First-principles data

With HSE06//r²SCAN+rVV10, we obtain for a rearranged form of bare β-Si3N4(0001), after replacing 0.7 N per nm² by 3 Br each (1.50 nm² cell) (remark: a rebuilt layer, which a real surface needn't reach) a vacuum potential energy step change from the unmodified surface, relative to the deep-slab potential of 0.17 eV.